| formula | case | method | remark | result |
|---|---|---|---|---|
| non-crystalline LaAlO3 | reaction Al-O + CH3OH → Al-OCH3 + H-O of one molecule with one Al-O bond, at one 1.72 Å bond picked for a low transition state, with the attacked Al bonded to 4 O, and the leaving O to 1 Al and 2 La at angles of 103° and 143° to the bond | transition-state theory on r2SCAN+rVV10 | not checked against measurements; a learned potential made the glass; other bonds change too; includes the molecule's move from another atom, where it may react more easily; rough, as the saddle's unstable mode wasn't resolved; the attacked bond doesn't fully break; a higher saddle may lie on the way; no tunnelling or back reaction | log10 of the frequency factor in s⁻¹ at 25 °C, zero-point term included 13.7; log10 of the frequency factor in s⁻¹ at 400 °C, zero-point term included 13.4; log10 of the frequency factor in s⁻¹ at 900 °C, zero-point term included 13.3 |
| amorphous SiOCN with 11 at.% H (Si40O40N18C10H14 model) | reaction Si-C + CH3OH → Si-OCH3 + H-C of one molecule with one Si-C bond, at one 1.91 Å bond picked for a low transition state, with the attacked Si bonded to 1 O and 3 C, and the leaving C to 4 Si at angles of 106°, 107° and 122° to the bond | transition-state theory on r2SCAN+rVV10 | not checked against measurements; the glass is a bond-switching model; no tunnelling or back reaction | log10 of the frequency factor in s⁻¹ at 900 °C, zero-point term included 12.1 |
| non-crystalline Si2N2O | reaction Si-N + CH3OH → Si-OCH3 + H-N of one molecule with one Si-N bond, at one 1.72 Å bond picked for a low transition state, with the attacked Si bonded to 1 O and 3 N, and the leaving N to 3 Si at angles of 87° and 122° to the bond | transition-state theory on r2SCAN+rVV10 | not checked against measurements; a learned potential made the glass; the attacked bond doesn't fully break; no tunnelling or back reaction | log10 of the frequency factor in s⁻¹ at 25 °C, zero-point term included 15.1; log10 of the rate constant in s⁻¹ from the pre-reaction complex at 400 °C 6.2; decadic logarithm of the rate in s⁻¹, normalised per bond, with the dissolved molecules in equilibrium with 1 bar of gas at 400 °C -3.6; log10 of the frequency factor in s⁻¹ at 400 °C, zero-point term included 14.0; log10 of the rate constant in s⁻¹ from the pre-reaction complex at 900 °C 9.2; decadic logarithm of the rate in s⁻¹, normalised per bond, with the dissolved molecules in equilibrium with 1 bar of gas at 900 °C -0.6 |
| amorphous silicon nitride with excess silicon and 13 at.% incorporated H (SiN:H, simulated as Si52N56H16) | reaction Si-Si + HCl → Si-Cl + H-Si of one molecule with one Si-Si bond, at one 2.43 Å bond picked for a low transition state, with the attacked Si bonded to 3 N and 1 Si, and the leaving Si to 1 H, 2 N and 1 Si at angles of 106°, 110° and 117° to the bond | transition-state theory on r2SCAN+rVV10 | not checked against measurements; the glass is a bond-switching model; the highest of 2 saddles; the attacked bond doesn't fully break; a higher saddle may lie on the way; no tunnelling or back reaction | log10 of the frequency factor in s⁻¹ at 900 °C, zero-point term included 13.0 |
| non-crystalline Y2O3 | reaction Y-O + NH3 → Y-NH2 + H-O of one molecule with one Y-O bond, at one 2.33 Å bond picked for a low product, with the attacked Y bonded to 7 O, and the leaving O to 4 Y at angles of 103°, 132° and 139° to the bond | transition-state theory on r2SCAN+rVV10 | not checked against measurements; a learned potential made the glass; other bonds change too; no tunnelling or back reaction | log10 of the frequency factor in s⁻¹ at 25 °C, zero-point term included 15.1; log10 of the frequency factor in s⁻¹ at 400 °C, zero-point term included 14.0; log10 of the frequency factor in s⁻¹ at 900 °C, zero-point term included 13.7 |
| amorphous carbon-doped silicon oxide (SiCOH) with a methyl/Si molar ratio of unity (represented by Si22C22O33H66) | reaction Si-O + CH3OH → Si-OCH3 + H-O of one molecule with one Si-O bond, at one 1.64 Å bond picked for a low transition state, with the attacked Si bonded to 3 O and 1 C, and the leaving O to 2 Si at an angle of 127° to the bond | transition-state theory on r2SCAN+rVV10 | not checked against measurements; the glass is a bond-switching model; no tunnelling or back reaction | log10 of the frequency factor in s⁻¹ at 25 °C, zero-point term included 12.5; log10 of the rate constant in s⁻¹ from the pre-reaction complex at 400 °C 0.2; decadic logarithm of the rate in s⁻¹, normalised per bond, with the dissolved molecules in equilibrium with 1 bar of gas at 400 °C -3.3; log10 of the frequency factor in s⁻¹ at 400 °C, zero-point term included 11.8; log10 of the rate constant in s⁻¹ from the pre-reaction complex at 900 °C 4.9; decadic logarithm of the rate in s⁻¹, normalised per bond, with the dissolved molecules in equilibrium with 1 bar of gas at 900 °C 0.1 |
| amorphous Si4O5N2 | reaction Si-O + HCl → Si-Cl + H-O of one molecule with one Si-O bond, at one 1.64 Å bond picked as typical, with the attacked Si bonded to 3 O and 1 N, and the leaving O to 2 Si at an angle of 117° to the bond | transition-state theory on r2SCAN+rVV10 | not checked against measurements; a learned potential made the glass; no tunnelling or back reaction | log10 of the frequency factor in s⁻¹ at 900 °C, zero-point term included 12.1 |
| amorphous organosilica (SiCOH) with a quarter of its siloxane linkages replaced by Si-CH2-Si (represented by Si32C16O48H32) | reaction Si-C + HBr → Si-Br + H-C of one molecule with one Si-C bond, at one 1.87 Å bond picked for a low transition state, with the attacked Si bonded to 2 O and 2 C, and the leaving C to 2 H and 2 Si at angles of 109°, 110° and 111° to the bond | transition-state theory on r2SCAN+rVV10 | not checked against measurements; the glass is a bond-switching model; the highest of 2 saddles; rough, as the saddle's unstable mode wasn't resolved; no tunnelling or back reaction | log10 of the frequency factor in s⁻¹ at 25 °C, zero-point term included 12.0; log10 of the rate constant in s⁻¹ from the pre-reaction complex at 400 °C 2.1; decadic logarithm of the rate in s⁻¹, normalised per bond, with the dissolved molecules in equilibrium with 1 bar of gas at 400 °C -1.6; log10 of the frequency factor in s⁻¹ at 400 °C, zero-point term included 12.5; log10 of the rate constant in s⁻¹ from the pre-reaction complex at 900 °C 6.7; decadic logarithm of the rate in s⁻¹, normalised per bond, with the dissolved molecules in equilibrium with 1 bar of gas at 900 °C 1.7 |
| Si30B8O72 glass (a borosilicate with cation ratio B:Si = 4:15) | reaction Si-O + NH3 → Si-NH2 + H-O of one molecule with one Si-O bond, at one 1.63 Å bond picked for a low transition state and for a low product, with the attacked Si bonded to 4 O, and the leaving O to 1 B and 1 Si at an angle of 137° to the bond | transition-state theory on r2SCAN+rVV10 | not checked against measurements; the glass is a bond-switching model; no tunnelling or back reaction | log10 of the frequency factor in s⁻¹ at 900 °C, zero-point term included 12.6 |
| amorphous SiO2 (OH/Si = 1/6, modeled as Si36O75H6) | reaction Si-OH + CH3OH → Si-OCH3 + H2O of one molecule with one Si-OH bond, at one 1.61 Å bond picked as typical, with the attacked Si bonded to 4 O, and the leaving O to 1 H and 1 Si at an angle of 127° to the bond | transition-state theory on r2SCAN+rVV10 | not checked against measurements; the glass is a bond-switching model; the highest of 2 saddles; a higher saddle may lie on the way; no tunnelling or back reaction | log10 of the frequency factor in s⁻¹ at 25 °C, zero-point term included 12.5; log10 of the rate constant in s⁻¹ from the pre-reaction complex at 400 °C 0.2; decadic logarithm of the rate in s⁻¹, normalised per bond, with the dissolved molecules in equilibrium with 1 bar of gas at 400 °C -4.0; log10 of the frequency factor in s⁻¹ at 400 °C, zero-point term included 11.7; log10 of the rate constant in s⁻¹ from the pre-reaction complex at 900 °C 4.8; decadic logarithm of the rate in s⁻¹, normalised per bond, with the dissolved molecules in equilibrium with 1 bar of gas at 900 °C -0.6 |
| hydrogenated amorphous silicon carbide (a-SiC:H, 42 at.% H, Si40C44H60 cell) | reaction Si-Si + CH3OH → Si-OCH3 + H-Si of one molecule with one Si-Si bond, at one 2.39 Å bond picked for a low transition state, with the attacked Si bonded to 2 C and 2 Si, and the leaving Si to 1 H, 2 C and 1 Si at angles of 98°, 116° and 116° to the bond | transition-state theory on r2SCAN+rVV10 | not checked against measurements; the glass is a bond-switching model; no tunnelling or back reaction | log10 of the frequency factor in s⁻¹ at 900 °C, zero-point term included 12.8 |
| non-crystalline As2Se3 | reaction Se-Se + HCl → Se-Cl + H-Se of one molecule with one Se-Se bond, at one 2.36 Å bond picked for a low transition state, with the attacked Se bonded to 1 Se and 1 As, and the leaving Se to 1 Se and 1 As at an angle of 99° to the bond | transition-state theory on r2SCAN+rVV10 | not checked against measurements; a learned potential made the glass; other bonds change too; the highest of 2 saddles; rough, as the saddle's unstable mode wasn't resolved; a higher saddle may lie on the way; no tunnelling or back reaction | log10 of the frequency factor in s⁻¹ at 25 °C, zero-point term included 12.8; log10 of the rate constant in s⁻¹ from the pre-reaction complex at 400 °C 7.3; decadic logarithm of the rate in s⁻¹, normalised per bond, with the dissolved molecules in equilibrium with 1 bar of gas at 400 °C -1.7; log10 of the frequency factor in s⁻¹ at 400 °C, zero-point term included 12.9; log10 of the rate constant in s⁻¹ from the pre-reaction complex at 900 °C 9.7; decadic logarithm of the rate in s⁻¹, normalised per bond, with the dissolved molecules in equilibrium with 1 bar of gas at 900 °C 1.6 |
| amorphous GeSe2 | reaction Ge-Se + H2O → Ge-OH + H-Se of one molecule with one Ge-Se bond, at one 2.34 Å bond picked for a low transition state, with the attacked Ge bonded to 4 Se, and the leaving Se to 2 Ge at an angle of 103° to the bond | transition-state theory on r2SCAN+rVV10 | not checked against measurements; a learned potential made the glass; the highest of 2 saddles; rough, as the saddle's unstable mode wasn't resolved; no tunnelling or back reaction | log10 of the frequency factor in s⁻¹ at 900 °C, zero-point term included 11.7 |
| porous organosilicate glass (SiCOH) with a CH3:Si ratio of 2:3 (Si27C18O45H54 model) | reaction Si-CH3 + H2S → Si-SH + CH4 of one molecule with one Si-CH3 bond, at one 1.84 Å bond picked for a low transition state, with the attacked Si bonded to 3 O and 1 C, and the leaving C to 3 H and 1 Si at angles of 111°, 111° and 111° to the bond | transition-state theory on r2SCAN+rVV10 | not checked against measurements; the glass is a bond-switching model; no tunnelling or back reaction | log10 of the frequency factor in s⁻¹ at 25 °C, zero-point term included 12.1; log10 of the rate constant in s⁻¹ from the pre-reaction complex at 400 °C -6.8; decadic logarithm of the rate in s⁻¹, normalised per bond, with the dissolved molecules in equilibrium with 1 bar of gas at 400 °C -10.7; log10 of the frequency factor in s⁻¹ at 400 °C, zero-point term included 11.6; log10 of the rate constant in s⁻¹ from the pre-reaction complex at 900 °C 0.9; decadic logarithm of the rate in s⁻¹, normalised per bond, with the dissolved molecules in equilibrium with 1 bar of gas at 900 °C -3.7 |
| amorphous SiO2 of ordinary density, built by bond switching | reaction Si-O + H2 → Si-H + H-O of one molecule with one Si-O bond, at one 1.64 Å bond picked for a low product, with the attacked Si bonded to 4 O, and the leaving O to 2 Si at an angle of 143° to the bond | transition-state theory on r2SCAN+rVV10 | not checked against measurements; the glass is a bond-switching model; no tunnelling or back reaction | log10 of the frequency factor in s⁻¹ at 25 °C, zero-point term included 8.9; log10 of the rate constant in s⁻¹ from the pre-reaction complex at 400 °C -7.5; decadic logarithm of the rate in s⁻¹, normalised per bond, with the dissolved molecules in equilibrium with 1 bar of gas at 400 °C -9.5; log10 of the frequency factor in s⁻¹ at 400 °C, zero-point term included 8.9; log10 of the rate constant in s⁻¹ from the pre-reaction complex at 900 °C -0.7; decadic logarithm of the rate in s⁻¹, normalised per bond, with the dissolved molecules in equilibrium with 1 bar of gas at 900 °C -2.6 |